Calculated properties

* pristine amorphous HfO2, reaction MoO2Cl2 → MoO2Cl* + Cl* at a full inhibitor layer of butanethiol (bound by BuSH → C4H9S* + H*; 0.8 per nm²), in-plane cell area 1.19 nm²: r2SCAN+rVV10 (remark: an unconfirmed saddle; one patch of a glass that a learned potential made) Bader charge of the reacting Hf atom at the transition state 2.69 e, Bader charge of the reacting O atom at the transition state -1.29 e, Bader charge of the reacting Mo atom at the transition state 2.57 e, Bader charge of the reacting Cl atom at the transition state -0.58 e